According to HISS, an interface-adjacent H interstitial in the Al2O3/GaN(0001) heterostructure (a-Al2O3/GaN(0001) (Ga face) interface 1, 3.7 Å into the a-Al2O3, 1 O bonded at q = +1, 2 Al bonded at q = -1) (remark: one site in one model; one charge is only metastable; its depth differs with its charge; the same calculation in HSE06 missed its lab check) has a +1/0 trap level above the GaN valence band edge of 5.12 eV.